Calculated properties

ZrCu2RbKTe4 [#3]
functional: r²SCAN
V/N: 31.5 Å³/atom

ordered ZnS0.4Se0.2Te0.4 [#8], +1% (001) biaxial strain
functional: r2SCAN+rVV10
V/N: 23.4 Å³/atom

Au2Sn [I4/mmm]
functional: GGA-PBEsol
V/N: 19.4 Å³/atom

HgSrF4 [#123], superlattice with a 1 + 1 repeat
functional: r²SCAN
V/N: 15.3 Å³/atom